First-principles data

orthorhombic S₃SeSn₂ in No. 46; r2SCAN meta-GGA; theoretical energy band gap: 1.08 eV
orthorhombic MoTi in No. 65, (001) plane strained biaxially by +1%; SCAN; density of states within about 0.2 eV of the Fermi energy: 1.101 states/eV per atom; mean carrier speed at the Fermi energy: 4.615 10⁵ m/s